compound, space group, case, functional, remark, density of states within about 0.2 eV of the Fermi level [states/eV per atom]
Ca2 Ir1 Zn6(0001) slab, "P-3m1, no. 164", thickness t = 11.9 Å, r²SCAN, doubtful, 0.439